Calculated properties

r²SCAN predicts that Mg5Au2In2 (Cmce) has a g(EF) of 0.36 per eV per atom.

r²SCAN gives TiTaCrRh (P4mm) a bulk modulus B of 218 GPa.